CoNiTi$_{2}$ (space group Amm2) | r²SCAN | average volume per atom: 13.2 Å3/atom